Simulation summary

SnAl₅Ba₅ (P6̄m2), r²SCAN geometry; r2SCAN + Boltzmann transport with a constant mean free path (remark: not checked against measurements); transverse Lorentz-force magnetoresistance Δρ/ρ (mean over three axes, B × MFP = 100 T nm) 1.2 %; transverse Lorentz-force magnetoresistance Δρ/ρ (mean over three axes, B × MFP = 1000 T nm) 32 %; longitudinal orbital magnetoresistance Δρ/ρ at Bℓ = 100 T nm, averaged over three axes 0.30 %; longitudinal orbital magnetoresistance Δρ/ρ at Bℓ = 1000 T nm, averaged over three axes 4.1 %
gas-phase reaction Zr(MeCp)(OiPr)3 → Zr(MeCp)(OiPr)2 + OiPr; PBE0-D3(BJ); Zr-O bond length to the leaving ligand in the reactant 1.936 Å; overall Wiberg-Mayer bond order between the leaving ligand and the rest of the complex 0.96; relaxed force constant of the dissociating bond 323 N/m; Q_Bader(L), L = leaving ligand, reactant geometry -0.66 e; electronic dissociation energy with fragments kept at their geometries in the reactant 485 kJ mol⁻¹
amorphous SiO2 with 4.1 OH per nm², C atom (in a molecule with no bond to the surface; bonded to 4 C) of intact adsorbed dicobalt hexacarbonyl tert-butylacetylene, coverage 0.69 per nm²; r2SCAN ΔSCF on r2SCAN+rVV10 geometries (remark: its lab check passed, but had no case like this; one small patch, and a learned potential made the glass; the surface is metastable, as it has a lower form); C 1s binding energy (referenced to the vacuum level of the adsorbate-free surface, calibrated to one measured line) 290.33 eV
SiFI₂ on the Si-terminated (110) surface of Mo₃Si; r2SCAN+rVV10//rev-vdW-DF2 (remark: the same calculation in rev-vdW-DF2 missed its lab check); formation energy relative to HF(g), SiH₄(g), HI(g) and H₂(g) -4.66 eV
WN (Pm-3m), Mn on W's site; PBEsol on r2SCAN geometries (remark: not checked against measurements); dissolution energy of Mn with elemental bulk Mn and W as reference states 0.94 eV
reaction iPr-amd* → CH3CH(CH3)NC(CH3)NC(CH3)CH3* + H* on Ni-terminated δ-Ni2Si(100) (axes b < a < c), iPr-amd: N,N'-diisopropylacetamidinate; rev-vdW-DF2; C-H separation at the saddle point for the dissociating bond 1.49 Å; magnitude of the imaginary vibrational wavenumber at the saddle point, slab kept rigid 836 1/cm; q_ads(TS), net Bader charge -0.35 e; ZPE difference between transition state and initial state -0.19 eV
4H-SiC, titanium-for-carbon substitution (Ti_C), at the 2b Wyckoff position with 4 Si nearest neighbours, average distance 1.88 Å; r2SCAN meta-GGA (remark: this charge state isn't settled); nearest-neighbor Ti-Si distance (charge state 0) 2.20 Å; off-centre displacement of the Ti atom at charge 0 1.27 Å
gaseous Fe(C6H6), name: (benzene)iron; ωB97M-V//ωB97X-D3(BJ) (remark: not checked against measurements; spin-contaminated); vertical ionisation energy (VIE) 5.91 eV; electron affinity at the fixed neutral geometry 0.15 eV
reaction Mo(C6H6)2* → Mo(cyclo[CCHCHCHCHCH])(C6H6)* + H* on Mo(110) precovered with 4.6 NH per nm², simulation cell of 1.75 nm² in the surface plane; harmonic transition-state theory on r2SCAN+rVV10//rev-vdW-DF2 (remark: the same calculation in rev-vdW-DF2 missed its lab check on clean surfaces' barriers; may be too fast, as any rise to the separated fragments isn't counted); log10 of the forward rate constant in s⁻¹ at 200 °C 5.1; log10 of the forward rate constant in s⁻¹ at 300 °C 6.5; log10 of the forward rate constant in s⁻¹ at 400 °C 7.5
amorphous InGaZnO4 of low density (5.24 g/cm³), O atom (bonded to 1 In, 1 Ga and 2 Zn; 3.61 Å from the defect) at interstitial H (charge +1; as a hydroxyl; nearest metals Ga at 2.5 Å, Zn at 2.7 Å, In at 2.9 Å, Ga at 3.0 Å and In at 3.0 Å); r2SCAN meta-GGA (remark: such values missed their lab check; a learned potential made the glass); electric quadrupole coupling constant C_Q of the O-17 nucleus -3.49 MHz; electric-field-gradient (EFG) asymmetry η 0.80
β-Si₃N₄, lead-for-silicon substitution (Pb_Si), at the chemical-potential limit giving the lowest formation energy, Δμ(Pb) = 0 eV, Δμ(Si) = -1.6 eV (elemental references); r2SCAN with HSE06 band edges (remark: not converged with the cell's size; an unsure finite-size correction; not checked against measurements); E_form at the VBM (q = -3) 18.11 eV; E_form at the VBM (q = -4) 23.70 eV
gas-phase dissociation Se(iPr) → Se + iPr; CCSD(T)//ωB97X-D3(BJ) (remark: not checked against measurements); bond dissociation energy D_0 2.53 eV
H₂O adsorbate on the silicon-terminated (111) face of TiSi₂ in the C54 structure; rev-vdW-DF2; change in zero-point energy upon adsorption 0.07 eV; net Bader charge of the adsorbate -0.02 e; work function change upon adsorption at one adsorbate per 1.36 nm² -0.34 eV; highest harmonic wavenumber of the adsorbate 3652 1/cm
Pb₃La₅P (P6₃/mcm), r²SCAN geometry; DFT (PBEsol) (remark: its Fermi surface is small, so slight doping could change this greatly); ballistic conductance per unit area across the (0001) plane 0.0569 ×10¹⁵ S/m²; ballistic conductance per unit area across the (101̄0) plane 0.0400 ×10¹⁵ S/m²; ballistic conductance per unit area across the (112̄0) plane 0.0402 ×10¹⁵ S/m²; ballistic conductance per unit area across the (101̄1) plane 0.0528 ×10¹⁵ S/m²
H-covered Ge(111), reaction SiHCl3(g) + H* → SiHCl2* + HCl(g) (exchange with a surface group; the two bonds swap partners) at a surface Ge atom, 1.25 nm² cell; transition-state theory on rev-vdW-DF2//r2SCAN+rVV10 (remark: not checked against measurements); base-10 logarithm of the per-site rate (s⁻¹, per free site) of barrier crossing from the gas at 1 Torr and 300 °C -12.6; base-10 logarithm of the per-site rate (s⁻¹, per free site) of barrier crossing from the gas at 1 Torr and 400 °C -10.4; base-10 logarithm of the per-site rate (s⁻¹, per free site) of barrier crossing from the gas at 1 Torr and 500 °C -8.7; log10 of the rate constant in s⁻¹ from the adsorbed state at 300 °C -3.2; log10 of the rate constant in s⁻¹ from the adsorbed state at 400 °C -0.8; log10 of the rate constant in s⁻¹ from the adsorbed state at 500 °C 0.9
amorphous In-Ga-Zn-O (In:Ga:Zn = 10:1:1), In atom (neighbours O at 2.10, 2.10, 2.10 and 2.10 Å; nearest metal Ga at 3.26 Å; 3.96 Å from the defect) at an O vacancy holding one H (charge 0; as H on metal; the missing O was bonded to 3 In; nearest metals In at 2.1 Å, In at 2.1 Å, In at 3.1 Å, In at 3.7 Å and Ga at 3.7 Å); LAK on r2SCAN geometries (remark: not checked against measurements; a learned potential made the glass; it may ionize in a larger cell; the isotropic part lacks core polarization; this form is never the stable one in HSE06); A_iso(¹¹⁵In) 141 MHz; principal hyperfine parameter Aii of ¹¹⁵In (smallest in magnitude) 140 MHz; A_mid(¹¹⁵In) (hyperfine principal value of intermediate magnitude) 141 MHz; A_max(¹¹⁵In) (hyperfine principal value of largest magnitude) 144 MHz
alpha-AlTi₃C₂; DFT (PBEsol) (remark: not checked against measurements); EPC constant λ 0.187; λtr along the a axis 0.196; transport electron-phonon coupling constant λtr along c 0.192; logarithmically averaged phonon energy ħω_log 37.1 meV
O_i in a-In-Zn-O (In:Zn = 1:1), at a site where it rests at charge 0 as a peroxide ion, with O bonded to Zn at 1.97 Å, In at 2.33 Å, In at 2.40 Å, and O bonded to In at 2.17 Å, Zn at 2.35 Å, In at 2.38 Å; HSE06 (relaxed in HSE06) (remark: a learned potential made the glass; not checked against measurements, and a related check on crystals missed; the RPA puts such levels lower in energy; one site in one model); transition level ε(0/-2) measured down from the CBM 0.48 eV
the reaction CCHCHCH(C)O* → CHCHC* + CCHO* on Ir(211); RPBE//rev-vdW-DF2; energy barrier for the surface reaction from the adsorbed initial state 0.67 eV
O vacancy plus added NH near the interface between amorphous HfO₂ and the amorphous InGa₃Zn₂O₈ beneath it, within non-crystalline HfO₂, 0.2 Å from interface no. 1; HSE06 hybrid DFT (remark: one site in one model; includes a wider rearrangement of the stack; a lower structure may be missing; not checked against measurements); NH binding energy Eb (vs. free radical, EF at the a-InGa₃Zn₂O₈ CBM, positive = bound) 2.66 eV
Hf(OtBu)4 adsorbed on hydroxylated α-Al2O3(0001), with 15.3 bridging OH per nm², non-dissociative adsorption, θ = 0.73 nm⁻²; RPBE-D3//r2SCAN+rVV10 (remark: not checked against measurements); adsorption energy, defined as E(adsorbate/surface) − E(surface) − E(free adsorbate) -1.22 eV
GaCu₂Ca₂ (Immm), structure optimized with r2SCAN, axes chosen so that c > b > a; LAK; ρλ along the a axis at constant λ 10.7 ×10⁻¹⁶ Ω m²; resistivity–mean free path product for transport along b, constant-λ approximation 16.3 ×10⁻¹⁶ Ω m²; c-axis ρ₀λ figure of merit in the constant-mean-free-path approximation 37.2 ×10⁻¹⁶ Ω m²; resistivity-mean free path product ρλ in the constant-λ approximation (from the orientationally averaged conductivity) 16.5 ×10⁻¹⁶ Ω m²
m-HfO₂, aluminum–vacancy defect pair (Al_Hf–V_O), lowest-energy structure taken separately for each charge; DD-r2SCAN (remark: its two charges lie on unlike sites or axes; not checked against measurements); transition level ε(0/-1) measured from the VBM 5.13 eV; pressure coefficient of the energy separation from the VBM up to the (0/-1) level -6 meV/GPa; pressure dependence of the (0/-1) level depth below EC, d(EC − ET)/dP 13 meV/GPa
Ni₄LuAs₂ (P4₂/mnm), r²SCAN geometry; PBEsol + Boltzmann transport with a constant mean free path (remark: the same calculation in r2SCAN missed its lab check; the mean Hall coefficient's sign depends on the scattering that is assumed; so anisotropic that a polycrystal's value can lie far from the mean); low-field ordinary Hall constant at 295 K for a field applied along the a direction (positive if hole-like) -2.11 ×10⁻¹⁰ m³/C; weak-field ordinary Hall constant at 295 K for a c-axis field (positive if hole-like) 1.39 ×10⁻¹⁰ m³/C; low-field ordinary Hall constant at 295 K, averaged over field directions (positive if hole-like) -0.944 ×10⁻¹⁰ m³/C
adsorbate-free Rh (111) facet, C atom (bonded to O and 2 C, and to Rh of the surface; C-O 1.40 Å, C-C 1.44 to 1.51 Å, C-surface Rh 2.08 Å) of intact adsorbed hexafluoroacetylacetone (enol), surface coverage 1.01 nm⁻²; r2SCAN on r2SCAN+rVV10 geometries; Q_Bader of C (ground state) 0.49 e; Bader charge of C with the core hole (hole charge included) -0.52 e; change in adsorbate Bader electron population from the ground state to the core-hole state (overestimates electron transfer) 0.85
gas-phase dissociation Au(CNMe)⁻ (in loosely held pieces) → Au + CNMe⁻ (as loosely held pieces), CNMe: methyl isocyanide; ωB97M-V//ωB97X-D3(BJ) (remark: not checked against measurements); 0 K dissociation energy 2.65 eV
SiCl4 adsorbed on fluorinated bixbyite In2O3(111), with 10.1 F per nm², coverage 0.56 per nm², intact; rev-vdW-DF2//r2SCAN+rVV10 (remark: not checked against measurements; one of several forms of this termination; at best metastable, as a reacted form is lower in r2SCAN+rVV10; a bond of the surface opens); adsorption energy, defined as E(adsorbate/surface) − E(surface) − E(free adsorbate) -0.40 eV
missing aluminum atom on the D022 Al₃Ta(001) surface terminated by aluminum, most stable bulk-truncated termination; RPBE (remark: the same calculation in r2SCAN missed its lab check on pure metals' adatoms; this ideal face wouldn't be stable in equilibrium); activation energy for migration 0.45 eV
perovskite CaZrO3, stress-free, space group Pnma, pseudocubic axes a ≤ b ≤ c, single domain at 0 K and fixed strain; DFT (PBEsol); min. principal dielectric constant (static) 30.8; intermediate principal static dielectric constant 32.5; ε_static (largest eigenvalue) 56.7
single Mo adatom on Cu(100) with Ga in a quarter of its top layer; DFT (PBEsol) (remark: the same calculation in r2SCAN+rVV10 missed its lab check on metal adatoms; the adatom is metastable, as it's lower once it enters or rearranges the surface; the added element's arrangement is assumed); energy change on adsorbing an isolated atom on the surface (negative if bound) -3.149 eV
gas-phase ion-pair formation e⁻ + TaCl5(SMe2) → TaCl5⁻ + Me2S⁺ + e⁻; B2GP-PLYP-D3(BJ)//ωB97X-D3(BJ) (remark: not checked against measurements); thermodynamic threshold (T = 0 K) 7.14 eV
amorphous In-Ga-Zn oxide (In:Ga:Zn = 2:1:1), O atom (of a hydroxyl; neighbours Zn at 2.03 Å (which has 4 O), In at 2.21 Å (5 O), In at 2.38 Å (7 O); H at 0.969 Å; 0.97 Å from the defect) at an O vacancy holding two H (charge +2; as one H on metal and a hydroxyl; the missing O was bonded to 3 In and 1 Zn; nearest metals Zn at 1.8 Å, In at 2.1 Å, In at 2.4 Å, In at 2.4 Å and Ga at 3.8 Å); r2SCAN meta-GGA (remark: such values missed their lab check; a learned potential made the glass); electric quadrupole coupling constant C_Q of the O-17 nucleus -6.68 MHz; electric-field-gradient (EFG) asymmetry η 0.42